DFT results

crystal; symmetry; system; functional; remark; result; experiment
(112)-oriented TbNi2B2C surface; I4/mmm; B-terminated, with TbNi2C beneath; DFT (r2SCAN); -; perpendicular relaxation of the outermost boron atoms away from the slab's central plane -0.19 Å; -
xenotime YPO4; I41/amd; neutral Y vacancy, Y-rich; DFT (r2SCAN); -; "unrelaxed formation energy E_f 17.43 eV; ΔM_tot 3 μ_B"; -
BaCu2Ge2O7; Pnma; (011) surface, ending in half a plane of O over half a plane of O and Ge, from the bulk band edges; DFT (r2SCAN); -; ionisation energy 6.38 eV; -
bismuth indate (BiInO3); Pnma; (010) surface plane, terminated by a half-occupied layer of BiO, with O beneath; DFT (r2SCAN); -; "perpendicular relaxation of the outermost bismuth atoms away from the slab's central plane 0.12 Å; perpendicular relaxation of the outermost oxygen atoms away from the slab's central plane -0.17 Å"; -
(103)-oriented Sc3SiS2 surface; Immm; Sc3SiS2-terminated, with Sc3SiS2 beneath; DFT (r2SCAN); -; WF 3.42 eV; -
Ta9VO25; I-4; Fe incorporated on the Ta sublattice, site 8g at 0.12 0.68 1.0; r2SCAN with HSE06 band edges; further charges may be stable; "no-phonon line energy for electron trapping by the defect in charge state -1 2.49 eV; lattice relaxation energy for electron capture by the -1 charge state 1.16 eV; mean phonon energy ħω for electron capture at q = -1 95 meV; lower bound on the electron–phonon coupling strength (Huang–Rhys S) for electron capture at defect charge -1 12.2; classical barrier for nonradiative electron capture in the -1 charge state 0.38 eV; luminescence peak if a centre of charge -1 captures an electron radiatively 1.33 eV"; -
La3AlTiS7; P6_3; neutral Al vacancy, Al-rich; DFT (r2SCAN); -; "unrelaxed formation energy E_f 5.13 eV; ΔM_tot -3 μ_B"; -
SrSnV2O8; C2/c; N incorporated on the O sublattice, site 8f at 0.23 0.23 0.21; DD-RSH-CAM; -; "(3+/2+) CTL above the VBM 1.24 eV; (3+/2+) CTL below the CBM 5.65 eV; (0/-) CTL above the VBM 3.77 eV; (0/-) CTL below the CBM 3.11 eV"; -
WMoS4; Amm2; Pm on W's site, in the growth that favours it most; r2SCAN+rVV10 with HSE06 band edges; further charges may be stable; "defect formation energy of the 0 charge state for EF at the valence band edge 4.99 eV; defect formation energy of the -1 charge state for EF at the valence band edge 5.09 eV"; -
Ni5Zn2Al; I4/mmm; (001) surface, ending in half a plane of Zn over 2 Ni; DFT (r2SCAN); -; mean tensile surface stress (τ11 + τ22)/2 2.1 N/m; -
elemental silver (Ag); -; vacancy-mediated Al diffusion on the Ag sublattice; DFT (r2SCAN); -; "energy barrier for three-dimensional migration 0.51 eV; highest transition-state energy among solute hops 0.50 eV; diffusivity activation energy EA 1.31 eV; vacancy formation energy (VFE) 0.86 eV; Eb (solute–vacancy, positive = attractive) 0.07 eV"; Ag (phase not stated): activation energy of diffusion 159.5 kJ/mol (polycrystal, for Al, 873 to 1223 K, X-ray)
(11-20)-oriented Mg8ZnN6 surface; P6_3/mcm; Mg6N3-terminated, with Mg4Zn2N6 beneath, from the bulk band edges; hybrid DFT (HSE06); -; EA 2.31 eV; -